DFT results

hydroxylated monoclinic HfO$_2$ ($\bar{1}$11) facet with 2.3 terminal OH and 2.3 μ-OH groups per nm², surface Hf atom (bonded to 6 O, and to Cl of the adsorbate; 1.9 Å below the adsorbate-free surface's top heavy atom; one of 2 alike) beside intact adsorbed TiCl4, θ = 0.76 nm⁻²; HSE06 ΔSCF on r2SCAN+rVV10 geometries (remark: its lab check passed, but had no case like this; a bond of the surface opens; less sure for a transition metal in a compound); Hf 4f7/2 CLS relative to the substrate component 0.03 eV